DFT results

Q: What does evGW0@r2SCAN give for hexagonal delafossite CuO<sub>2</sub>Y?
A: The calculated energy gap is 4.08 eV.
When CuO2Y (phase not stated) is measured, the optical gap is 3.5 eV.

Q: What does HSE12s give for ScZnAlSn (Pmmm) (remark: without LO-TO splitting)?
A: The maximum zone-center phonon frequency (no LO-TO splitting) is 288 1/cm.

Q: What does GGA-PBEsol give for CsF<sub>6</sub>Rb<sub>2</sub>Rh (Fm-3m) (remark: doubtful)?
A: The electron band mass is 1.48 m_e.

Task: estimate the r²SCAN result for Sc<sub>4</sub>SeTe<sub>3</sub> (Cmmm) (+2.4% uniaxial deformation along [100], cell otherwise fixed).
Answer: DOS near E<sub>F</sub> (about ±0.2 eV) 0.647 states/eV per atom, strain-induced change in total energy 4.642 meV per atom and longitudinal stress in uniaxial tension (+) or compression (−) 2.554 GPa

Q: What does r²SCAN give for AgCu<sub>2</sub> (P6<sub>3</sub>/mmc)?
A: The DOS near E<sub>F</sub> (about ±0.2 eV) is 0.247 states/eV per atom.

Q: What does PET-MAD-S 1.6 (machine-learned potential) give for Mg6Zn4CdSi (Cmmm)?
A: The cell volume per atom is 17.9 Å3/atom.

Task: estimate the HSE result for Ag2HfS2Se (C2/m) (-2% uniaxial strain along [010]).
Answer: unit-cell parameter a 19.72 Å, unit-cell parameter b 3.771 Å, c lattice constant 7.431 Å, volumetric mass density 6.458 g/cm3, avg. NN distance r<sub>NN</sub> 2.470 Å and shortest Se–neighbor distance in the first coordination shell 2.565 Å

Q: What does TPSS give for TiAl3-type InPd<sub>3</sub> (+3% uniaxial deformation along [100])?
A: The DOS near E<sub>F</sub> (about ±0.2 eV) is 0.391 states/eV per atom and the Fermi velocity averaged over the Fermi surface is 6.586 10⁵ m/s.

Q: What does DFT-LDA give for C<sub>6</sub>H<sub>8</sub>N<sub>8</sub>O<sub>8</sub> (C2/m) (pressure: 3 GPa)?
A: The electron band mass is 1.38 m_e.

Task: estimate the HSE06+D3 result for BiBr2I (C2/m).
Answer: volumetric mass density 5.112 g/cm3, avg. NN distance r<sub>NN</sub> 2.918 Å, unit-cell parameter a 7.241 Å, unit-cell parameter b 13.06 Å, c lattice constant 7.121 Å and cell angle beta (conventional cell) 107.0 °

Task: estimate the MACE-MPA-0 (machine-learned potential) result for LiO<sub>6</sub>RuY<sub>2</sub> (P2<sub>1</sub>/c).
Answer: Hill-averaged shear modulus G<sub>H</sub> 56.44 GPa, Young's modulus (Voigt–Reuss–Hill average) 146.3 GPa, Poisson's ratio ν<sub>H</sub> in the Hill approximation 0.296, polycrystalline longitudinal elastic wave velocity v<sub>l</sub> 5.962 km/s, aggregate shear-wave velocity V<sub>S</sub> 3.207 km/s and Θ<sub>D</sub> (elastic) 471.5 K

Task: estimate the MACE-MPA-0 (machine-learned potential) result for Hf<sub>2</sub>RuTi (P4/mmm) ((001) plane strained biaxially by -1.5%).
Answer: cell volume per atom 18.1 Å3/atom

Q: What does vdW-DF-cx give for InGa5Te3Se3 (Cm) (+1% biaxial strain in the (001) plane)?
A: The electron band mass is 0.26 m_e.

Q: What does r²SCAN give for Ta2Ti5 (C2/m)?
A: The cell volume per atom is 17.5 Å3/atom.

Task: estimate the HSE result for Au<sub>2</sub>CuSn (R3m).
Answer: lowest zone-centre optic mode frequency (negative when imaginary) 69.42 1/cm

Task: estimate the LAK result for In5GaSb5As (P3m1).
Answer: cell volume per atom 35.2 Å3/atom